[harmonic transition-state theory on optB88-vdW//rev-vdW-DF2] conversion of acac* and O* into CH₃C(O)CHC(CH₂)O* and OH* over Ru(101̄5), acac: acetylacetonate (remark: the same calculation in rev-vdW-DF2 missed its lab check on barriers): log10 k_fwd (s⁻¹ per site, unit coverages) at 200 °C = -1.0, log10 k_fwd (s⁻¹ per site, unit coverages) at 300 °C = 1.3, log10 k_fwd (s⁻¹ per site, unit coverages) at 400 °C = 3.0, base-10 logarithm of the per-site reverse rate constant in s⁻¹ at 300 °C and unit coverages = 2.3
[harmonic transition-state theory on optB88-vdW//rev-vdW-DF2] the reaction SiCl2I* → SiClI* + Cl* on Co/Si-terminated CoSi(100) (remark: the same calculation in rev-vdW-DF2 missed its lab check on barriers): log10 of the rate constant of the forward reaction in s⁻¹ at 200 °C = 10.2, log10 of the rate constant of the forward reaction in s⁻¹ at 300 °C = 10.7, log10 of the rate constant of the forward reaction in s⁻¹ at 400 °C = 11.0, base-10 logarithm of the per-site reverse rate constant in s⁻¹ at 300 °C and unit coverages = 11.3